When B3 Ga4 P7 [Cm] (uniaxial strain ∥ [001]: +3%, transverse dimensions constant) is calculated with DFT (PBE), the hole effective mass (harmonic mean over directions) is 0.273 m0, the elastic strain energy is 10.18 meV per atom and the applied uniaxial stress (σ > 0 for tension) is 6.491 GPa.
We ran DFT (PBE) on Al2 As1 Sb1 [P3m1] (+1% strain applied along the [0001] axis) (remark: doubtful: the gap is so narrow that the bands may be inverted) and found that its hole effective mass (harmonic mean over directions) is 0.190 m0.
We ran GLLB-SC on Ge2 Sb1 Te5 Y1 [P3m1] (under an applied pressure of 4 GPa) and found that its hole effective mass (harmonic mean over directions) is 0.073 m0.
We ran DFT (PBEsol) on Pb3ZrTi2O9 [Cm] (+1% biaxial strain in the (001) plane, other dimensions held) and found that its hole effective mass (harmonic mean over directions) is 0.565 m0, its elastic strain energy is 1.638 meV per atom and its average in-plane normal stress (+ tensile, − compressive) is 2.398 GPa.
We ran DFT (PBE) on cubic rubidium cadmium fluoride (applied [001]–[110] shear of +1.5%) (remark: doubtful) and found that its hole effective mass (harmonic mean over directions) is 1.006 m0.
We ran rev-vdW-DF2 on cadmium tin oxide (CdSnO₂) [P4/nmm] (under an applied pressure of 2 GPa) and found that its hole effective mass (harmonic mean over directions) is 0.764 m0.
We ran DFT (PBE) on AlNbO4 [P-4m2] (at 20 GPa) (remark: doubtful) and found that its hole effective mass (harmonic mean over directions) is 1.097 m0.
We ran r2SCAN meta-GGA on Hf1 N2 O1 Si1 [P2₁] (at the lattice parameters of GeSiN₂O) and found that its hole effective mass (harmonic mean over directions) is 1.468 m0.